First-principles data

compound; case; method; remark; stable charge with the Fermi level at the VBM of amorphous Hf0.5Zr0.5O2 [e]; stable charge with the Fermi level at the CBM of amorphous Hf0.5Zr0.5O2 [e]
an O vacancy near the interface of amorphous Hf0.5Zr0.5O2 on amorphous SiO2; 3.1 Å into the amorphous SiO2 from interface 1, at a site bonded to 2 Si; TASK; "one site in one model; shallow levels aren't counted"; 2; 0.00